Calculated properties

Compound & Case & Functional & Remark & Quadrupole interaction constant C_Q of the ⁷¹Ga nucleus [MHz] & Electric-field-gradient (EFG) asymmetry η \\
\hline
InGaZnO4 in a low-density amorphous state at 5.24 g/cm³ & Ga atom (bonded to 4 O at 1.77 to 1.85 Å), undefected host, quenched structure no. 5 & DFT-r2SCAN & such values missed their lab check; a learned potential made the glass & -14.7 & 0.58 \\